rhombohedral Ti2PtNiSi2 [R3m], neutral Pt-on-Ti antisite defect (10-fold site), 24-atom cell, from the pure elements
functional: HSE06 hybrid DFT
remark: doubtful: it includes the strain energy of another functional's geometry
formation energy: 3.92 eV

monoclinic La6GeBi2Te3 [C2/m], neutral Ge-on-Te antisite defect (site 2 of 2), 36-atom cell, from the pure elements
functional: DFT-LDA
remark: doubtful: it includes the strain energy of another functional's geometry
formation energy: 1.88 eV

MgScPdNi [F-43m], neutral Pd-on-Ni antisite, 32-atom cell, from the pure elements
functional: MACE-MPA-0 (machine-learned potential)
formation energy: -1.04 eV

monoclinic Y3Pt8Cu [Cm], neutral Cu-on-Pt antisite defect (site 1 of 4), 36-atom cell, from the pure elements
functional: HSE06 hybrid DFT
remark: doubtful: it includes the strain energy of another functional's geometry
formation energy: 0.63 eV

monoclinic ordered AlP0.8Sb0.2 [Cm], neutral P monovacancy (site 3 of 4), 50-atom cell, from the pure elements
functional: r2SCAN+D3(BJ)-ATM
formation energy: 4.54 eV

orthorhombic Co3Ni3Si4 [Pmm2], neutral Si monovacancy (site 2 of 4), 30-atom cell, from the pure elements
functional: DFT (PBEsol)
formation energy: 2.87 eV

LaRhAsO [P4/nmm], neutral Rh vacancy, 32-atom cell, from the pure elements
functional: r2SCAN meta-GGA
formation energy: 1.28 eV

HfSnS2 [R-3m], neutral Hf vacancy, 36-atom cell, from the pure elements
functional: r2SCAN meta-GGA
remark: doubtful: it includes the strain energy of another functional's geometry
formation energy: 3.26 eV

Mg6Y2Zr [P6/mmm], neutral Zr-on-Y antisite, 27-atom cell, from the pure elements
functional: PET-OMat-S (machine-learned potential)
formation energy: 0.64 eV

Zr2Nb2WC5 [Cm], neutral C vacancy (site 2 of 5), 30-atom cell, from the pure elements
functional: HSE06 hybrid DFT
remark: doubtful: it includes the strain energy of another functional's geometry
formation energy: 0.15 eV

cubic CoAlSi [F-43m], neutral Co-on-Al antisite defect, 24-atom cell, from the pure elements
functional: SevenNet-l3i5 (machine-learned potential)
formation energy: 1.25 eV

orthorhombic WPt [Amm2], neutral Pt-on-W antisite defect (next to 8 Pt and 4 W), 36-atom cell, Pt-rich
functional: BEEF-vdW
remark: doubtful: it includes the strain energy of another functional's geometry
formation energy: 0.28 eV

CaPt4Al6 [P-6m2], neutral Al-on-Pt antisite (10-fold site), 66-atom cell, from the pure elements
functional: DFT (PBEsol)
formation energy: 1.77 eV

monoclinic Sc2Co2Si [C2/m], neutral Co monovacancy, 35-atom cell, from the pure elements
functional: r2SCAN meta-GGA
formation energy: 1.21 eV

orthorhombic La3ZnO [Imma], neutral La monovacancy (13-fold site), 30-atom cell, from the pure elements
functional: r2SCAN meta-GGA
remark: doubtful: a label or description may not fit the structure that was computed
formation energy: 1.16 eV

trigonal Hf2ZrS4Te2 [P-3m1], neutral Te monovacancy, 36-atom cell, from the pure elements
functional: r2SCAN+D3(BJ)-ATM
formation energy: 3.11 eV